Calculated properties

iodine trichloride (ICl3) (#2); DFT-r2SCAN; calculated band gap 2.07 eV
ZnRu4Mo3 (#166); DFT-HSE06; calculated band gap 0.00 eV